DFT results

| formula | space group | system | functional | result |
|---|---|---|---|---|
| HfZrCr4N6 | P3m1 | - | DFT (PBEsol) | net magnetization 0.78 μ_B/atom |
| orthorhombic TiGeO4 | No. 65 | in the unit cell of SnGeO4 | PBEsol+U | bulk modulus B0 165 GPa |
| CuPt-type In0.5Ga0.5As | - | (0001) biaxial strain, ε∥ = +1%, ε⊥ = 0 | DFT (PBE) | average nearest-neighbor distance 2.552 Å; shortest Ga–X distance (X in the first shell) 2.492 Å; maximum first-shell Ga–neighbour separation r_max 2.578 Å |
| hexagonal HfIn2MgO6 | No. 187 | - | DFT (PBE) | lattice parameter along the a axis 3.544 Å; lattice parameter c 12.06 Å; crystallographic density Dx 6.689 g/cc; average nearest-neighbor distance 2.053 Å |